| compound | space group | functional | remark | formation energy [eV per atom] | experiment |
|---|---|---|---|---|---|
| Ta2Br | C2/m | DFT-PBEsol | - | 0.08 | - |
| Hf3Ru2 | P63/m | DFT-r2SCAN | - | -0.24 | - |
| AuGaS2 | P-3m1 | PET-OMat-S (machine-learned potential) | - | -0.07 | - |
| Hf3Ta2Nb2N7 | R3m | DFT-PBE | - | -1.29 | - |
| SnGeSi14 | P-42m | PET-OMAD-S (machine-learned potential) | - | 0.04 | - |
| SrMnSi | P4/nmm | DFT (LDA) | doubtful: it includes the strain energy of another functional's geometry | -0.27 | - |
| Ge4Bi3SbTe10 | Pm | rev-vdW-DF2 | doubtful | -0.14 | - |
| WSi2 | Fddd | DFT-PBEsol | doubtful: it includes the strain energy of another functional's geometry | -0.03 | WSi2 (I4/mmm): formation enthalpy = -22.168 kcal/mol (298 K) |
| Fe2Ni2SiP | Pmc21 | DFT-PBE | - | -0.46 | - |
| Sc3AlB2N6 | Amm2 | rev-vdW-DF2 | - | -0.76 | - |
| TaTiAl10 | P312 | DFT-PBEsol | - | -0.17 | - |
| ZrTaCN | P4/mmm | PET-MAD-S 1.6 (machine-learned potential) | - | -1.15 | - |
| NaV6O15F | Amm2 | PBE+U | - | -2.22 | - |
| CsCr2O6 | Fd-3m | optB86b-vdW | doubtful: it includes the strain energy of another functional's geometry | -1.87 | - |
| CsAuCuI3 | Ama2 | DFT-PBE | - | -0.65 | - |
| Si7Ge4Sn3 | Cm | PET-OMat-S (machine-learned potential) | - | 0.09 | - |
| LuV4Sn2 | Pnnm | DFT-PBE | - | -0.03 | - |
| YScO3 | P3m1 | rSCAN | doubtful: it includes the strain energy of another functional's geometry | -3.81 | - |
| lanthanum arsenide | F-43m | SevenNet-0 (machine-learned potential) | - | -1.10 | LaAs (NaCl structure, Fm-3m): formation enthalpy = -73 kcal/mol |
| Na2PO8Cl | P3 | PW91 | doubtful: it includes the strain energy of another functional's geometry | -0.96 | - |
| Li2Be2AsSb | P-6m2 | SCAN | - | -0.35 | - |
| BaCaCd2Si2 | Pmm2 | PET-MAD-S 1.6 (machine-learned potential) | - | -0.37 | - |
| WMoAl10 | P312 | DFT-r2SCAN | doubtful: it includes the strain energy of another functional's geometry | -0.23 | - |
| Hf5SiN8 | I-4 | PET-OMat-S (machine-learned potential) | - | -1.45 | - |